Relaxed structures from a DFT study of randomly placed Ti atoms on Al sites in NiAl (Pm-3m); 11.8 per 100 lattice sites, or 24% of the Al sites

They can include metastable forms, forms that only their symmetry keeps from distorting, and reference structures, such as a clean host or a free molecule. Many lattices were held, and may come from another functional. Learned potentials proposed many of the starting structures, and made any amorphous part.

A periodic cell (81 Al, 106 Ni and 25 Ti atoms), relaxed in PBEsol with the lattice free:
212
Lattice="0.0009 -11.5835 5.7749 2.8881 -5.7929 -11.5518 14.4387 2.8952 2.8883" pbc="T T T"
Al 4.343 -7.228 -10.133
Ni 2.9 -8.679 -8.675
Ni 5.764 -8.663 -8.68
Ni 2.912 -5.78 -8.702
Ni 5.784 -5.776 -8.694
Ni 8.679 -5.773 -8.693
Ni 11.547 -5.793 -8.662
Al 4.353 -10.152 -7.251
Al 7.208 -10.137 -7.253
Al 7.243 -7.243 -7.266
Al 7.248 -4.332 -7.253
Al 4.352 -13.034 -7.222
Ti 4.346 -7.21 -7.217
Al 10.099 -7.232 -7.239
Al 12.984 -7.247 -7.234
Al 12.995 -4.356 -7.233
Al 4.325 -4.34 -7.233
Al 10.11 -4.331 -7.242
Al 15.877 -4.319 -7.206
Ni 2.906 -17.348 -5.773
Ni 2.892 -14.465 -5.787
Ni 5.791 -14.474 -5.781
Ni 2.877 -11.618 -5.811
Ni 5.795 -11.583 -5.794
Ni 8.658 -11.59 -5.817
Ni 11.546 -11.583 -5.815
Ni 2.949 -8.689 -5.8
Ni 5.784 -8.693 -5.793
Ni 8.658 -8.685 -5.814
Ni 11.53 -8.687 -5.809
Ni 5.881 -5.756 -5.808
Ni 8.666 -5.791 -5.78
Ni 11.538 -5.779 -5.809
Ni 14.424 -5.799 -5.777
Ni 2.82 -2.915 -5.753
Ni 5.837 -2.91 -5.826
Ni 11.566 -2.926 -5.778
Ni 14.402 -2.888 -5.803
Ni 14.445 -8.676 -5.743
Ni 2.776 -5.754 -5.716
Ni 8.675 -2.886 -5.733
Ti 10.112 -13.016 -4.35
Ti 15.911 -10.176 -4.391
Al 10.109 -7.251 -4.35
Al 12.96 -7.235 -4.35
Ti 4.348 -4.348 -4.376
Al 15.872 -4.332 -4.353
Ti 15.876 -1.453 -4.366
Al 4.341 -15.893 -4.323
Al 7.239 -15.905 -4.349
Al 4.35 -13.025 -4.341
Al 7.212 -13.011 -4.332
Al 12.995 -13.035 -4.338
Al 7.24 -10.151 -4.337
Ti 4.347 -10.123 -4.329
Al 10.081 -10.126 -4.349
Ti 12.932 -10.139 -4.333
Ti 7.217 -7.263 -4.348
Al 4.35 -7.211 -4.318
Ti 15.883 -7.193 -4.29
Al 10.13 -4.37 -4.327
Al 12.985 -4.35 -4.332
Ti 1.362 -4.325 -4.268
Ti 7.277 -4.345 -4.3
Ti 10.154 -1.466 -4.326
Al 13.002 -1.458 -4.309
Ni 14.451 -8.735 -2.962
Ni 2.874 -14.459 -2.898
Ni 5.799 -14.469 -2.894
Ni 8.685 -14.465 -2.922
Ni 11.561 -14.47 -2.884
Ni 14.399 -14.476 -2.873
Ni 2.911 -11.586 -2.859
Ni 5.764 -11.581 -2.878
Ni 8.69 -11.582 -2.886
Ni 11.535 -11.589 -2.879
Ni 14.436 -11.527 -2.908
Ni 2.884 -8.711 -2.868
Ni 5.795 -8.692 -2.881
Ni 8.659 -8.684 -2.868
Ni 11.522 -8.675 -2.878
Ni 2.829 -5.779 -2.906
Ni 8.674 -5.825 -2.884
Ni 11.544 -5.807 -2.872
Ni 14.374 -5.803 -2.886
Ni 8.692 -2.881 -2.898
Ni 11.548 -2.931 -2.874
Ni 14.449 -2.906 -2.862
Ni 5.841 -5.772 -2.843
Ni 5.759 -2.996 -2.791
Ni 2.919 -2.933 -2.843
Al 7.252 -13.018 -1.456
Al 15.871 -13.025 -1.469
Ti 15.884 -4.427 -1.472
Ti 4.332 -13.033 -1.443
Al 10.112 -13.04 -1.437
Al 12.977 -13.009 -1.432
Al 1.443 -10.15 -1.443
Al 4.338 -10.124 -1.418
Al 7.223 -10.138 -1.435
Ti 10.122 -10.145 -1.434
Al 12.99 -10.115 -1.435
Ti 15.882 -10.124 -1.418
Al 1.427 -7.262 -1.439
Al 4.326 -7.269 -1.446
Al 7.239 -7.25 -1.41
Al 12.992 -7.265 -1.444
Al 15.878 -7.267 -1.438
Al 10.111 -7.242 -1.429
Ti 4.303 -4.413 -1.396
Al 7.259 -4.364 -1.389
Al 10.111 -4.368 -1.435
Al 12.975 -4.374 -1.427
Al 1.417 -4.343 -1.412
Al 7.228 -1.458 -1.433
Al 12.967 -1.452 -1.447
Al 1.452 -1.432 -1.438
Ti 4.349 -1.402 -1.437
Al 10.126 -1.448 -1.424
Ni 2.88 -11.566 0.013
Ni 5.774 -11.58 0
Ni 8.675 -11.601 0.033
Ni 11.553 -11.579 0.026
Ni 14.43 -11.578 0
Ni 2.856 -8.687 0.02
Ni 5.783 -8.677 0.018
Ni 8.696 -8.686 0.008
Ni 11.54 -8.672 0.017
Ni 14.413 -8.682 0.039
Ni 2.873 -5.844 0.038
Ni 5.77 -5.836 0.028
Ni 8.699 -5.807 0.031
Ni 11.544 -5.817 0.016
Ni 14.416 -5.824 0.007
Ni 14.424 -2.977 -0.013
Ni 2.923 -2.885 -0.019
Ni 5.754 -2.92 0.005
Ni 8.697 -2.909 0.02
Ni 11.556 -2.936 0.001
Ni 2.895 0.035 -0.001
Ni 5.775 0.022 0.013
Ni 8.665 -0.003 0.001
Ni 11.574 0.031 0.026
Ni 14.382 0.064 0.027
Al 1.446 -10.141 1.437
Al 4.328 -10.132 1.434
Al 7.239 -10.12 1.437
Al 12.991 -10.132 1.45
Al 4.326 -7.257 1.431
Al 10.115 -7.258 1.449
Al 7.227 -4.363 1.43
Al 1.458 -4.338 1.433
Ti 12.998 -1.477 1.401
Al 4.333 -1.444 1.444
Ti 7.231 -1.44 1.438
Al 10.119 -1.445 1.439
Al 10.085 1.458 1.433
Al 4.326 -13.055 1.453
Al 1.446 -13.008 1.462
Ti 7.167 -13.019 1.464
Al 10.115 -10.132 1.463
Al 15.865 -10.125 1.463
Al 1.417 -7.257 1.454
Al 7.24 -7.252 1.454
Al 12.987 -7.241 1.464
Al 4.326 -4.354 1.457
Al 10.119 -4.352 1.452
Al 12.987 -4.381 1.467
Ti 12.978 1.52 1.472
Ni 8.676 -11.602 2.88
Ni 11.562 -11.568 2.883
Ni 14.439 -11.581 2.901
Ni 2.888 -11.543 2.896
Ni 5.767 -11.535 2.877
Ni 2.878 -8.674 2.87
Ni 5.77 -8.681 2.87
Ni 8.668 -8.693 2.894
Ni 11.564 -8.674 2.894
Ni 14.42 -8.666 2.908
Ni 2.894 -5.828 2.864
Ni 5.776 -5.812 2.865
Ni 8.679 -5.798 2.865
Ni 11.548 -5.83 2.886
Ni 14.445 -5.832 2.898
Ni 5.802 -2.911 2.866
Ni 8.651 -2.897 2.877
Ni 11.57 -2.882 2.867
Ni 14.426 -2.907 2.905
Ni 11.575 -0.003 2.863
Ni 14.379 0.007 2.874
Al 1.453 -10.126 4.334
Al 4.325 -10.104 4.321
Ti 7.211 -10.132 4.335
Al 10.117 -10.135 4.324
Al 12.987 -10.112 4.335
Al 4.335 -7.246 4.318
Al 7.217 -7.245 4.305
Al 10.095 -7.246 4.316
Al 12.987 -7.238 4.346
Ti 7.223 -4.362 4.302
Al 12.98 -4.362 4.314
Al 10.119 -4.343 4.318
Ti 12.992 -1.443 4.325
Ni 8.662 -8.679 5.747
Ni 5.777 -8.668 5.768
Ni 11.545 -8.682 5.773
Ni 14.438 -8.663 5.778
Ni 11.526 -5.794 5.772
Ni 14.46 -5.824 5.76
Ni 14.423 -2.885 5.761
Al 7.241 -10.118 7.215
Al 12.98 -7.231 7.229

A periodic cell (81 Al, 106 Ni and 25 Ti atoms), relaxed in PBEsol with the lattice free:
212
Lattice="-2.8974 5.7797 -11.5221 2.8998 -11.5648 -5.7642 -14.4842 -2.8878 0.0003" pbc="T T T"
Al -10.143 -7.244 -15.852
Ti -4.353 -4.329 -15.886
Al -7.233 -7.25 -15.84
Al -13.038 -7.192 -15.834
Al -4.32 -7.239 -15.823
Al -7.245 -4.328 -15.802
Al -1.459 -4.34 -15.843
Ni -11.61 -8.671 -14.404
Ni -8.672 -8.687 -14.407
Ni -14.52 -5.786 -14.402
Ni -11.551 -5.797 -14.358
Ni -8.703 -5.834 -14.393
Ni -5.752 -5.78 -14.407
Ni -2.913 -5.755 -14.393
Ni -0.008 -5.777 -14.413
Ni -14.523 -2.901 -14.401
Ni -11.554 -2.93 -14.377
Ni -5.745 -2.895 -14.399
Ni -2.92 -2.91 -14.411
Ni -8.697 -2.843 -14.342
Al -13.045 -10.094 -12.973
Al -10.152 -10.139 -12.972
Ti -10.129 -7.302 -12.969
Al -13.058 -7.231 -12.961
Al -7.209 -7.243 -12.979
Al -4.343 -7.248 -12.972
Ti -1.445 -7.228 -12.972
Al -7.218 -4.36 -12.967
Ti -13.077 -4.344 -12.993
Al -1.453 -4.333 -12.961
Al -15.931 -1.438 -12.952
Al -13.059 -1.438 -12.953
Ti -10.194 -1.39 -12.95
Al -4.321 -1.433 -12.951
Al -7.224 1.447 -12.957
Ti -10.077 -4.363 -12.95
Ti -4.341 -4.339 -12.928
Ti -7.199 -1.451 -12.93
Al -1.481 -1.455 -12.945
Al -4.358 1.428 -12.94
Ni -11.562 -5.794 -11.555
Ni -8.665 -2.862 -11.561
Ni -11.593 -8.689 -11.534
Ni -8.679 -8.687 -11.541
Ni -5.786 -8.678 -11.524
Ni -2.889 -8.699 -11.523
Ni -0.004 -8.653 -11.538
Ni -14.506 -5.787 -11.514
Ni -8.665 -5.848 -11.533
Ni -5.788 -5.804 -11.509
Ni -2.889 -5.786 -11.526
Ni -0.022 -5.799 -11.519
Ni -11.605 -2.966 -11.522
Ni -14.487 -2.891 -11.495
Ni -5.775 -2.894 -11.494
Ni -2.914 -2.899 -11.499
Ni -14.496 0.026 -11.48
Ni -8.66 -0.004 -11.539
Ni -5.785 -0.006 -11.491
Ni -2.903 0.013 -11.497
Ni -11.62 0.07 -11.509
Ni -14.511 2.915 -11.505
Ni -11.596 2.89 -11.506
Ni -8.678 2.89 -11.506
Ni -5.788 2.914 -11.531
Ni -2.884 2.88 -11.511
Al -13.048 -10.111 -10.085
Al -10.136 -10.112 -10.098
Al -7.246 -10.113 -10.07
Ti -4.383 -10.123 -10.114
Al -10.123 -7.257 -10.08
Al -7.221 -7.264 -10.088
Al -13.038 -7.246 -10.097
Al -4.333 -7.228 -10.094
Al -1.454 -7.226 -10.074
Ti -13.056 -4.382 -10.082
Al -10.1 -4.371 -10.079
Al -7.226 -4.35 -10.095
Al -4.349 -4.358 -10.067
Al -1.465 -4.351 -10.074
Al -1.461 -1.452 -10.08
Ti -13.016 -1.405 -10.082
Al -10.127 -1.437 -10.11
Al -7.242 -1.442 -10.062
Al -4.345 -1.448 -10.079
Al -10.129 1.434 -10.093
Al -7.228 1.442 -10.084
Al -1.454 1.445 -10.067
Al -15.957 1.463 -10.091
Al -13.058 1.485 -10.072
Al -4.337 1.457 -10.078
Al -4.347 4.341 -10.084
Ni -11.588 -8.689 -8.654
Ni -2.924 -8.698 -8.665
Ni -11.584 -5.807 -8.65
Ni -8.633 -5.817 -8.664
Ni -5.801 -5.798 -8.653
Ni -11.564 -2.922 -8.698
Ni -8.662 -2.9 -8.656
Ni -5.796 -2.899 -8.653
Ni -14.504 0.03 -8.663
Ni -5.782 -0.006 -8.662
Ni -2.91 -0.019 -8.65
Ni -8.686 2.86 -8.662
Ni -11.598 -11.515 -8.63
Ni -8.718 -11.539 -8.634
Ni -5.762 -11.541 -8.628
Ni -8.681 -8.673 -8.632
Ni -5.754 -8.687 -8.632
Ni 0.015 -8.645 -8.647
Ni -14.474 -5.787 -8.628
Ni -2.912 -5.78 -8.65
Ni 0.003 -5.793 -8.65
Ni -14.505 -2.895 -8.65
Ni -2.927 -2.893 -8.648
Ni -11.574 0.04 -8.648
Ni -8.682 0 -8.636
Ni -5.777 2.871 -8.647
Ni -2.913 2.913 -8.65
Ti -10.152 -1.459 -7.256
Al -10.15 -12.988 -7.198
Ti -10.14 -10.101 -7.19
Al -7.221 -10.13 -7.201
Al -1.44 -10.098 -7.201
Al 1.438 -10.087 -7.195
Al -13.038 -7.252 -7.216
Al -10.117 -7.237 -7.213
Al -7.225 -7.245 -7.194
Al -4.34 -7.225 -7.212
Al -1.454 -7.228 -7.212
Al 1.442 -7.217 -7.205
Al -10.107 -4.357 -7.207
Al -1.467 -4.362 -7.224
Ti -12.976 -4.31 -7.211
Al -7.234 -4.344 -7.217
Al -4.351 -4.346 -7.217
Ti -1.472 -1.461 -7.208
Al -13.056 -1.413 -7.216
Al -7.221 -1.445 -7.21
Al -4.359 -1.444 -7.211
Al -7.225 1.441 -7.223
Al -4.342 1.439 -7.221
Al -10.126 1.454 -7.2
Al -1.466 1.472 -7.219
Ti -4.314 -10.126 -7.145
Ni -11.58 -14.421 -5.758
Ni -8.691 -11.562 -5.773
Ni 0.033 -11.576 -5.781
Ni -11.599 -11.544 -5.762
Ni -11.593 -8.685 -5.764
Ni -8.668 -8.693 -5.768
Ni -5.768 -8.675 -5.767
Ni 0.001 -8.647 -5.752
Ni -11.587 -5.844 -5.76
Ni -5.78 -5.779 -5.781
Ni -2.896 -5.778 -5.774
Ni -0.024 -5.793 -5.774
Ni -14.51 -2.871 -5.791
Ni -8.659 -2.874 -5.753
Ni -5.779 -2.917 -5.776
Ni -2.91 -2.916 -5.794
Ni -0.004 -2.897 -5.829
Ni -14.526 0.037 -5.771
Ni -11.564 0.003 -5.772
Ni -8.71 -0.015 -5.798
Ni -5.77 0.024 -5.757
Ni -2.9 0.02 -5.792
Ni -5.775 -11.581 -5.745
Ni -2.908 -11.589 -5.72
Ni -2.9 -8.641 -5.744
Ni -8.672 -5.802 -5.74
Ni -11.629 -2.797 -5.706
Ti -10.184 -4.321 -4.364
Al -10.138 -10.136 -4.32
Al -7.225 -10.13 -4.325
Ti -10.128 -7.278 -4.313
Al -13.051 -7.231 -4.333
Al -7.224 -7.23 -4.312
Al -4.337 -7.216 -4.32
Al -1.441 -7.207 -4.312
Al 1.441 -7.213 -4.321
Ti -13.113 -4.329 -4.298
Ti -7.214 -4.343 -4.336
Al -4.333 -4.341 -4.316
Ti -1.445 -4.328 -4.338
Al -4.33 -1.45 -4.333
Al -13.075 -1.389 -4.319
Ti -10.12 -1.406 -4.3
Al -7.211 -1.447 -4.325
Al -1.476 -1.437 -4.328
Ti -4.32 1.461 -4.327
Al -1.447 1.456 -4.323
Ni -11.595 -5.763 -2.93
Ni -2.876 -5.782 -2.883
Ni -0.007 -5.757 -2.876
Ni -8.719 -5.733 -2.919
Ni -11.607 -2.864 -2.915
Ni -8.712 -2.904 -2.915
Ni -5.768 -2.901 -2.875
Ni -0.021 -2.923 -2.859
Ni -14.502 -2.847 -2.865
Ni -5.786 0.049 -2.918
Ni -5.772 -5.809 -2.849
Ni -2.896 -2.869 -2.839
Ni -2.888 0.006 -2.841
Al -13.03 -4.317 -1.434
Al -10.173 -4.313 -1.444
Al -7.23 -4.31 -1.439
Al -7.248 -1.459 -1.446
Ti -1.392 -1.458 -1.437
Al -10.141 -1.436 -1.423
Ti -4.369 -1.419 -1.412

A periodic cell (81 Al, 106 Ni and 25 Ti atoms), relaxed in PBEsol with the lattice free:
212
Lattice="0.0007 -5.7769 11.561 -8.6771 8.6692 5.7818 -11.5636 -8.6638 -2.8902" pbc="T T T"
Ti -12.958 -7.264 -1.456
Al -10.097 -7.225 -1.421
Ni -11.554 -8.71 -0.005
Ni -14.425 -5.786 -0.035
Ni -8.659 -5.754 -0.003
Ni -11.566 -5.716 -0.029
Ni -8.672 -2.887 -0.024
Ni -5.781 -2.877 0.007
Al -13.003 -7.22 1.443
Al -10.112 -7.229 1.426
Al -15.882 -4.329 1.433
Ti -10.104 -4.318 1.445
Al -7.21 -4.32 1.436
Al -4.35 -4.325 1.446
Al -4.332 -1.452 1.446
Al -1.449 -1.467 1.444
Al -13.007 -1.422 1.423
Al -10.11 -1.434 1.445
Al -13.023 -4.314 1.469
Al -7.223 -1.457 1.45
Ti -4.311 1.427 1.481
Ni -11.562 -8.652 2.91
Ni -8.64 -8.677 2.889
Ni -14.492 -5.793 2.943
Ni -11.524 -5.779 2.927
Ni -5.77 -5.774 2.89
Ni -8.692 -5.734 2.916
Ni -17.319 -2.866 2.867
Ni -11.56 -2.863 2.881
Ni -8.686 -2.909 2.907
Ni -5.774 -2.884 2.905
Ni -2.9 -2.883 2.909
Ni -14.464 -2.845 2.874
Ni -17.346 -0.003 2.891
Ni -14.452 -0.009 2.897
Ni -11.582 -0.001 2.888
Ni -8.664 -0.001 2.869
Ni -5.791 0.002 2.878
Ni -2.873 -0.019 2.892
Ni -8.68 2.901 2.902
Ni -5.794 2.865 2.884
Al -13.005 -10.113 4.34
Al -10.109 -10.112 4.35
Ti -13.018 -7.218 4.339
Ti -10.064 -7.249 4.331
Al -7.203 -7.226 4.332
Ti -15.902 -4.281 4.33
Al -13.029 -4.312 4.342
Ti -7.191 -4.339 4.33
Al -4.313 -4.339 4.341
Al -18.781 -1.451 4.331
Al -4.349 -1.452 4.345
Al -1.436 -1.46 4.339
Al -15.888 -1.414 4.35
Al -13.018 -1.446 4.347
Al -10.127 -1.419 4.337
Al -7.245 -1.442 4.337
Al -15.912 1.436 4.343
Ti -13.028 1.445 4.321
Al -10.121 1.427 4.342
Al -7.235 1.44 4.344
Al -4.331 1.435 4.339
Al -13.038 4.347 4.341
Ti -10.187 4.339 4.297
Ti -7.203 4.351 4.326
Ti -10.164 -4.282 4.391
Ni -8.712 2.959 5.74
Ni -8.727 5.731 5.733
Ni -11.561 -11.569 5.788
Ni -14.452 -8.653 5.767
Ni -8.651 -8.667 5.783
Ni -11.569 -8.638 5.767
Ni -14.498 -5.8 5.759
Ni -11.55 -5.805 5.775
Ni -8.667 -5.755 5.763
Ni -5.783 -5.763 5.773
Ni -17.332 -2.862 5.799
Ni -14.468 -2.862 5.795
Ni -11.572 -2.856 5.811
Ni -8.668 -2.895 5.785
Ni -5.78 -2.896 5.761
Ni -2.894 -2.872 5.777
Ni -17.333 -0.015 5.805
Ni -14.45 0.027 5.788
Ni -11.591 -0.004 5.79
Ni -8.67 -0.015 5.784
Ni -5.789 -0.019 5.78
Ni -2.891 -0.026 5.795
Ni -14.451 2.866 5.796
Ni -11.576 2.909 5.79
Ni -5.753 2.889 5.79
Ni -11.56 5.76 5.792
Ni -8.659 8.638 5.789
Al -13.03 -10.102 7.224
Al -10.106 -10.096 7.206
Al -15.923 -7.217 7.223
Al -13.024 -7.216 7.24
Al -10.107 -7.227 7.228
Al -7.22 -7.215 7.204
Al -4.342 -7.209 7.21
Al -15.897 -4.322 7.237
Al -13.02 -4.324 7.216
Al -7.221 -4.325 7.243
Al -4.337 -4.329 7.2
Al -1.461 -4.334 7.222
Al -4.341 -1.47 7.237
Al -15.887 -1.441 7.23
Al -13.027 -1.433 7.244
Ti -10.114 -1.433 7.24
Al -7.216 -1.447 7.226
Al -13.004 1.442 7.243
Ti -4.367 1.395 7.21
Al -15.899 1.452 7.24
Al -10.119 1.454 7.212
Al -7.257 1.452 7.223
Al -7.226 4.352 7.209
Al -10.117 -4.342 7.251
Al -18.776 -1.425 7.252
Ti -10.12 4.343 7.278
Ni -5.779 -8.649 8.645
Ni -2.909 -5.782 8.65
Ni -5.76 2.898 8.645
Ni -8.628 -11.553 8.664
Ni -11.601 -11.498 8.683
Ni -11.574 -8.676 8.679
Ni -14.481 -8.642 8.676
Ni -8.641 -8.646 8.673
Ni -14.453 -5.762 8.67
Ni -11.579 -5.777 8.672
Ni -8.664 -5.799 8.674
Ni -5.782 -5.787 8.654
Ni -17.369 -5.741 8.675
Ni -20.222 -2.891 8.677
Ni -17.358 -2.9 8.673
Ni -14.449 -2.887 8.682
Ni -11.58 -2.896 8.66
Ni -8.676 -2.881 8.674
Ni -5.78 -2.897 8.683
Ni -2.902 -2.898 8.662
Ni -14.467 -0.004 8.67
Ni -11.568 0.008 8.669
Ni -8.681 -0.025 8.684
Ni -5.786 -0.015 8.673
Ni -11.573 2.899 8.685
Ni -8.68 2.907 8.694
Ni -8.667 5.799 8.704
Ti -10.069 -10.112 10.064
Al -7.182 -10.104 10.122
Ti -13.054 -10.049 10.14
Al -15.902 -7.198 10.105
Al -13.016 -7.208 10.11
Al -10.128 -7.216 10.097
Al -7.215 -7.209 10.115
Al -4.341 -7.239 10.103
Ti -18.795 -4.317 10.133
Al -15.901 -4.324 10.115
Ti -13.019 -4.339 10.119
Al -10.114 -4.339 10.102
Al -7.24 -4.35 10.109
Ti -4.345 -4.349 10.076
Al -1.447 -4.341 10.104
Al -10.148 -1.456 10.126
Ti -7.245 -1.456 10.132
Al -15.892 -1.441 10.124
Al -13.004 -1.433 10.109
Al -4.34 -1.444 10.122
Al -13.034 1.443 10.12
Ti -10.123 1.446 10.092
Al -7.221 1.445 10.115
Al -10.13 4.345 10.147
Ti -7.231 4.345 10.086
Ni -11.528 -8.686 11.543
Ni -11.562 -5.784 11.541
Ni -14.44 -2.875 11.548
Ni -8.683 0.008 11.542
Ni -14.487 -8.627 11.567
Ni -14.469 -5.79 11.553
Ni -8.68 -5.789 11.569
Ni -5.77 -5.77 11.581
Ni -2.908 -5.76 11.561
Ni -17.36 -5.742 11.576
Ni -17.348 -2.906 11.584
Ni -11.583 -2.904 11.561
Ni -8.694 -2.902 11.554
Ni -5.764 -2.928 11.566
Ni -2.884 -2.91 11.581
Ni -14.454 -0.011 11.576
Ni -11.586 0.02 11.56
Ni -5.779 0.016 11.561
Ni -11.567 2.876 11.555
Ni -8.667 2.904 11.569
Al -15.918 -7.205 13.013
Al -15.872 -4.332 13.004
Al -13.021 -4.349 12.993
Al -10.148 -4.343 13.003
Ti -7.26 -4.334 12.994
Ti -13.014 -1.455 13.015
Al -15.894 -1.439 13.016
Al -10.12 -1.44 12.98
Al -7.235 -1.435 13.002
Al -4.364 -1.437 13.012
Al -7.232 1.44 13.003
Al -10.121 1.45 12.998
Ti -18.79 -4.321 13.058
Ni -11.582 -2.912 14.446
Ni -11.577 0.03 14.425
Ni -5.781 0.024 14.45
Ni -14.463 -2.895 14.456
Ni -8.69 -0.014 14.466
Ni -8.651 2.917 14.453
Al -7.237 1.446 15.885
Al -10.13 1.461 15.889
